DFT-PBE predicts that Mo2TaB2 (space group P4/mbm) has a magnetic moment of 0.0 μB/atom. Experiment gives AlP (F-43m) a formation enthalpy of -39.3 kcal/mol (298 K). DFT-HSE06 predicts that wurtzite aluminum phosphide has a formation energy of -0.7 eV/atom. DFT-r2SCAN predicts that RhMn3Lu2 (space group Cmcm) has a density of 9.56 g/cm³, a cohesive energy of 4.34 eV/atom and a states at Fermi level of 0.77 per eV per atom. diffusion Monte Carlo on cohesion (with LDA's fixed nodes, against r²SCAN) predicts that BaAs2O6 (space group P-31m) has a correction by diffusion Monte Carlo to the cohesive energy of 0.04 eV per atom.